Task: estimate the DD-r2SCAN result for a vanadium dopant on a zirconium site in baddeleyite (zirconia) (M_tot = 1 μ_B at q = +2, M_tot = 0 μ_B at q = +1) (remark: the same atoms are lower as another defect; the host also self-traps holes; such values missed their lab check).
Answer: vertical valence-band-to-defect transition energy, initial charge +2 2.15 eV

Task: estimate the r²SCAN result for Mg_In-Vac_O in bixbyite indium oxide (6-fold O-coordinated In site, mean distance 2.19 Å, total magnetic moment 1 μB for q = +2 and 0 μB for q = +1, metastable configuration for q = +1) (remark: one charge would lose its carrier to a band; depends on the cell's size; the host also self-traps holes; such energies were too low in their lab check).
Answer: vertical valence-band-to-defect transition energy, initial charge +2 0.08 eV

Q: What does r²SCAN give for N_O-Vac_Zn in IGZO (InGaZnO4) (#10) (ordered cation arrangement, O site bonded to 2 Ga and 2 Zn at 1.99 Å on average, net magnetization 2 μB (q = +1), 1 μB (q = 0)) (remark: one charge is never the lowest (negative U); such energies were too low in their lab check)?
A: The vertical optical ionization energy, electron to the conduction band, initial charge state 0 is 1.58 eV and the Eem^vert (h⁺ capture, initial q = 0) is 0.21 eV.

Task: estimate the r²SCAN result for Au_Si-Si_i in diamond cubic silicon (#227) (M_tot = 0 μ_B at q = +1, M_tot = 1 μ_B at q = 0) (remark: it has rearranged away from the named sites; one charge is never the lowest (negative U); such energies were too low in their lab check).
Answer: vertical optical ionization energy, electron to the conduction band, initial charge state 0 0.29 eV and Eem^vert (h⁺ capture, initial q = 0) 0.49 eV

Q: What does HISS give for Ga on Al's site next to interstitial H in α-Al2O3 (R-3c) (net spin 0 μB at charge -1 and 1 μB at charge -2) (remark: such values missed their lab check)?
A: The vertical optical ionization energy, electron to the conduction band, initial charge state -2 is 2.70 eV and the Eem^vert (h⁺ capture, initial q = -2) is 6.74 eV.

Task: estimate the HISS result for the point defect Cr_La in A-lanthanum oxide (M_tot = 0 μ_B at q = +3, M_tot = 1 μ_B at q = +2) (remark: a lower electronic state was found; the host also self-traps holes; such values missed their lab check).
Answer: vertical valence-band-to-defect transition energy, initial charge +3 2.20 eV

Task: estimate the HSE06 result for Ta_Hf-H_i in monoclinic hafnium oxide (M_tot = 0 μ_B at q = 0, M_tot = 1 μ_B at q = -1) (remark: such energies were too low in their lab check).
Answer: vertical optical ionization energy, electron to the conduction band, initial charge state -1 1.62 eV

Task: estimate the HSE06 result for the point defect Y_Zr in ordered Hf0.5Zr0.5O2 (#7) (M_tot = 2 μ_B at q = +1, M_tot = 1 μ_B at q = 0) (remark: the same atoms are lower as another defect; the host also self-traps holes; such energies were too low in their lab check).
Answer: vertical valence-band-to-defect transition energy, initial charge +1 1.67 eV

Task: estimate the HSE06 result for the point defect Cr_Ti in rutile titanium dioxide (#136) (M_tot = 1 μ_B at q = +1, M_tot = 2 μ_B at q = 0) (remark: depends on the cell's size; the host also self-traps holes; such energies were too low in their lab check).
Answer: vertical valence-band-to-defect transition energy, initial charge +1 1.87 eV

Q: What does HISS give for N_O-Li_i in quartz (silica) (#154) (net magnetization 1 μB (q = -1), 0 μB (q = -2), metastable geometry for q = -1) (remark: one charge is never the lowest (negative U); the pair isn't bound at some charges; such values missed their lab check)?
A: The vertical optical ionization energy, electron to the conduction band, initial charge state -2 is 3.62 eV and the Eem^vert (h⁺ capture, initial q = -2) is 5.35 eV.

Task: estimate the HISS result for the point defect Al_Sc in cubic scandium oxide (#206) (6-coordinate Sc site, mean Sc–O bond length 2.12 Å, spin-only moments 0 μB (charge 0) and 1 μB (charge -1)) (remark: such values missed their lab check).
Answer: vertical optical ionization energy, electron to the conduction band, initial charge state -1 1.71 eV and Eem^vert (h⁺ capture, initial q = -1) 4.95 eV

Q: What does HSE06 give for the point defect Ge_Y in bixbyite yttrium oxide (6-coordinate Y site, mean Y–O bond length 2.28 Å, spin-only moments 0 μB (charge +1) and 1 μB (charge 0)) (remark: one charge is never the lowest (negative U); such energies were too low in their lab check)?
A: The vertical optical ionization energy, electron to the conduction band, initial charge state 0 is 3.87 eV.

Q: What does HSE06 give for the point defect Al_B in h-boron nitride (#194) (M_tot = 1 μ_B at q = -1, M_tot = 0 μ_B at q = -2) (remark: one charge is never the lowest (negative U); such energies were too low in their lab check)?
A: The vertical optical ionization energy, electron to the conduction band, initial charge state -2 is 1.49 eV and the Eem^vert (h⁺ capture, initial q = -2) is 4.06 eV.

Q: What does DD-r2SCAN give for the point defect Au_Si in 3C-silicon carbide (M_tot = 2 μ_B at q = -1, M_tot = 1 μ_B at q = -2) (remark: the spin is unsure; such values missed their lab check)?
A: The vertical optical ionization energy, electron to the conduction band, initial charge state -2 is 0.51 eV, the Eem^vert (h⁺ capture, initial q = -2) is 2.09 eV and the vertical valence-band-to-defect transition energy, initial charge -1 is 2.60 eV.

Task: estimate the HSE06 result for S_N-H_i in wurtzite gallium nitride (M_tot = 0 μ_B at q = +2, M_tot = 1 μ_B at q = +1) (remark: one charge is never the lowest (negative U); the pair isn't bound at some charges; such energies were too low in their lab check).
Answer: vertical optical ionization energy, electron to the conduction band, initial charge state +1 1.18 eV and Eem^vert (h⁺ capture, initial q = +1) 2.03 eV